First-principles data

Sc₂ZrCo₃ (space group P4/mmm, no. 123) by PBEsol+DMFT => largest lasting moment of a d shell in the paramagnet 0.358 μB, largest instantaneous moment of a d shell 1.467 μB, mass enhancement of the quasiparticles 1.651
Ba₄Mn₃NiAs₄N₂ (space group P1, no. 1) by PBEsol+DMFT => largest lasting moment of a d shell in the paramagnet 3.630 μB, largest instantaneous moment of a d shell 3.794 μB
Zr3RuZn2 (space group P4/mmm) by PBEsol+DMFT => largest lasting moment of a d shell in the paramagnet 0.066 μB, largest instantaneous moment of a d shell 1.483 μB, mass enhancement of the quasiparticles 1.058
FeCo2Ni (space group P4mm), (110) surface, 3.5 Å film by PBEsol+DMFT => largest lasting moment of a d shell in the paramagnet 2.646 μB, largest instantaneous moment of a d shell 2.827 μB
Mg4ZrNb3N8 (space group R-3m), neutral Mg vacancy (site 1 of 2), 32-atom cell by PBEsol+DMFT => largest lasting moment of a d shell in the paramagnet 0.104 μB, largest instantaneous moment of a d shell 1.538 μB
Ti₃Se₄ (110) (space group C2/m, no. 12), 6.7 Å film by PBEsol+DMFT => largest lasting moment of a d shell in the paramagnet 0.494 μB, largest instantaneous moment of a d shell 1.627 μB
Sr₂MnFeO₆ (space group P4/mmm, no. 123) by PBEsol+DMFT => largest lasting moment of a d shell in the paramagnet 3.594 μB, largest instantaneous moment of a d shell 3.777 μB
AgMnInTe3 (space group P1), neutral Ag vacancy, 36-atom cell by PBEsol+DMFT => largest lasting moment of a d shell in the paramagnet 4.789 μB, largest instantaneous moment of a d shell 4.812 μB